r2SCAN+rVV10 gives a surface Hf atom (bonded to 3 O and 4 F, and to O of the adsorbate; 2.2 Å below the adsorbate-free surface's top heavy atom) beside intact adsorbed W(CO)6 on fluorinated m-HfO2(-111) at a coverage of 18.3 F atoms nm⁻² (coverage 0.76 × 10¹⁴ cm⁻²) (remark: the surface is metastable, as it has a lower form; a bond of the surface opens) a shortest bond length Hf-O of 1.95 Å, a longest bond length Hf-O of 2.26 Å, a shortest bond length Hf-F of 2.04 Å, a longest bond length Hf-F of 2.38 Å and a bond length Hf-O (to the adsorbate) of 2.43 Å.